DFT results

When the (11-20) surface of SnSiGe2 [R3m] (6.3 Å film, hydrogen-capped) is calculated with DFT (PBE), the ionization energy is 4.74 eV.